DFT results

| Compound | Case | Method | Remark | Result |
|---|---|---|---|---|
| amorphous InGaZnO4 of low density (5.53 g/cm³) | Ga atom (neighbours O at 1.83, 1.83, 1.85 and 1.88 Å; nearest metal Zn at 3.06 Å; 3.59 Å from the defect) at interstitial H (charge 0; as H on metal; nearest metals Zn at 1.7 Å, Zn at 1.8 Å, Ga at 3.1 Å, Zn at 3.4 Å and Ga at 3.6 Å) | LAK on r2SCAN geometries | a learned potential made the glass; the structure isn't a minimum in HSE06; the isotropic part lacks core polarization; this form is never the stable one in HSE06 | isotropic average Tr(A)/3 of the ⁶⁹Ga hyperfine tensor -60.6 MHz; smallest-magnitude principal value of the ⁶⁹Ga hyperfine tensor -59.6 MHz; gallium-69 principal hyperfine parameter A of intermediate magnitude -60.5 MHz; principal ⁶⁹Ga hyperfine coupling constant of largest magnitude -61.7 MHz |
| CH3N(CH)CH2 adsorbate on the Al/Rh-terminated RhAl(110) facet | - | optB88-vdW//rev-vdW-DF2 | the same calculation in rev-vdW-DF2 missed its lab check | energy of formation from CH4(g), NH3(g) and H2(g) 3.11 eV |
| N2H4 + F → NH2NH + HF reaction with all species adsorbed on Rh(111) | - | optB88-vdW//rev-vdW-DF2 | the same calculation in rev-vdW-DF2 missed its lab check; a lower minimum lies just before the saddle | ETS − EIS, with the reactants adsorbed separately as the initial state 0.04 eV |
| baddeleyite (zirconium(IV) oxide) | H_i–H_i pair, charge +1, spin 1/2, about C1 symmetry, nucleus: Zr with 7 O at 2.07 to 2.27 Å, 3.25 Å from the atom with the most spin | HSE06 | hardly checked against measurements for such a metal; this charge is never the stable one; the orbital term is left out, and may be large; the isotropic part lacks core polarization | ⁹¹Zr anisotropic hyperfine coupling constant b (A∥ = a + 2b) -5.68 MHz |